## Ge5Sn2 (#8), arsenic substituting for germanium (site 3 of 10), site fraction 1/30
OFR2 results
remark: doubtful: it includes the strain energy of another functional's geometry
substitution energy: 0.19 eV

## CoLa4Ni3O10 (#2)
HSE results
largest spin moment on one atom: 1.709 μB

## HfZrS3Te (P2/m), neutral Hf interstitial, 24-atom cell
HSE06+D3(BJ) results
theoretical gap between filled and empty levels: 0.000 eV

## MoSe8Ti2Zr (#12), 2D sheet, 2-layer stack
r2SCAN+rVV10 results
mean distance to the nearest neighbour: 2.567 Å
height between the outermost atoms: 9.330 Å
mean spacing of the layers: 6.168 Å

## ordered InAs0.4Sb0.6 (#8)
GGA-PBEsol results
volume: 32.0 Å³/atom

## Sc4IrCuAuIn (P2/m)
GGA-PBEsol results
density of states within about 0.4 eV of the Fermi level: 0.645 states/eV per atom
highest zone-centre vibration of the computed cell: 264.4 cm⁻¹
energy of mixing from Sc4IrCu2In and Sc4IrAu2In in the R-3m structure: 0.996 meV/atom

## Br6GePb2 (#162), 2D sheet, 2-layer stack
HSE03 results
theoretical band gap: 3.05 eV

## (100) Cl3FRb2V surface (#71), 8.4 Å thick
HSE results
remark: not the ground state
theoretical band gap: 2.80 eV

## (100) Ga3NbTi4 surface (#140), 10.1 Å thick
r2SCAN+D3(BJ)-ATM results
theoretical band gap: 0.00 eV

## Bi3Ga3Zr10 (#189)
r²SCAN results
lattice constant a: 8.402 Å
lattice constant c: 5.765 Å

## CuPY (#109)
GGA-PBEsol results
density of states within about 0.4 eV of the Fermi level: 0.417 states/eV per atom

## Mg3BN3 (P63/mmc), Pd substituting for B, 1 in 8
r2SCAN+rVV10 results
substitution energy: 5.88 eV

## (101) Hf5Ru4V surface (#123), 12.6 Å thick
N12 results
remark: not the ground state; doubtful
density of states within about 0.2 eV of the Fermi level: 0.672 states/eV per atom

## (0001) GeIrZn2 surface (#194), 4.1 Å thick
HISS results
theoretical band gap: 0.00 eV

## CoPt2Ni2 (I4mm), Ag substituting for Pt (next to 4 Co, 4 Ni and 4 Pt), 1 in 10
GGA-PBEsol results
density of states within about 0.4 eV of the Fermi level: 1.341 states/eV per atom
spin polarisation near the Fermi level: -45.85 %
net spin moment of the cell: 18 μB
largest spin moment on one atom: 1.852 μB

## RhY3Zn2 (#123), neutral zinc-on-yttrium antisite defect (14-fold site), pure-element reservoirs, 24-atom supercell
GGA-PBEsol results
defect formation energy: 1.10 eV